Computed values

[HSE06] monoclinic hafnia in P21/c, Cu_i-Sn_Hf associate, charge +2, spin 1/2, about C1 symmetry, nucleus: Cu with 4 O at 1.90 to 1.93 Å, 1 Sn at 2.53 Å and 1 Hf at 2.56 Å, part of the defect and with the most spin (remark: transition-metal guests' couplings missed their lab check; the orbital term is left out, and may be large): axial ⁶³Cu hyperfine coupling b (A∥ = a + 2b) = -261 MHz
[r2SCAN+rVV10] (101) surface of α-cristobalite SiO2 with a single-silanol density of 4.9 nm⁻², O atom (in C4H10InO3; bonded to O and C) of the adsorbed product of the step O-InEt2* + O3 → O-InEt(OOOEt)* (earlier: InEt3 binds at O-H and loses Et as C2H6), adsorption density 0.61 nm⁻² (remark: the product may have lower forms): bond length O-O = 1.45 Å, bond length O-C = 1.45 Å, height above the adsorbate-free surface's top heavy atom = 2.4 Å